DFT results

At the DFT-PBEsol level, tetragonal In1 Ni2 U2 (No. 127) ((001) in-plane biaxial strain of +1.6%) shows a density of states within about 0.2 eV of the Fermi level of 2.364 states/eV per atom, a spin polarisation near the Fermi level of 70.00 % and a largest spin moment on one atom of 1.027 μB. At the PBEsol+D3(BJ)-ATM+SOC level, Sb2InSn (P4/mmm) (-3% biaxial strain in the (001) plane) shows a volume of 25.3 Å³/atom. According to DFT (LDA), monoclinic Mg6 O5 Se1 (No. 12) (remark: doubtful: it includes the strain energy of another functional's geometry) has a formation energy of -2.52 eV/atom. According to DFT-r2SCAN, rhombohedral ordered GeS0.25Te0.75 (No. 160) ((0001) in-plane biaxial strain of +1%) has an energy relative to the unstrained cell of 1.091 meV/atom and a mean in-plane stress, positive in tension of 0.669 GPa.